Calculated properties

Crystal  Symmetry  Functional  Remark  ΔEf [eV per atom]
Au₂Mo₃Ta  Amm2, orthorhombic  PET-OMat-S (machine-learned potential)  -  0.07
Bi3SbTe6  Cm  rVV10  -  -0.19
Ge₂C₃  Imma, orthorhombic  PET-OMAD-S (machine-learned potential)  -  0.81
Cu6MgAl  P-6m2  HSE06  doubtful: it includes the strain energy of another functional's geometry  -0.12
Hf₃C₂P  P3̄m1, trigonal  HSE06  -  -1.17
LaIrNi  P-6m2  PET-OMat-S (machine-learned potential)  -  -0.51
Hf2RhGa  P4/mmm  r²SCAN  -  -0.61
Ga₅InP₆  P3m1, trigonal  r²SCAN+SOC  doubtful: it includes the strain energy of another functional's geometry  -0.47
HfTi2AlB  P4/mmm  PBEsol  -  -0.38
Al₉Nb₂Ti  Fmmm, orthorhombic  PBEsol  -  -0.42
Cu2SnSTe2  Cmc21  PBEsol  -  -0.15
Zr₂MgC  R3m, rhombohedral  HSE06  doubtful: it includes the strain energy of another functional's geometry  -0.56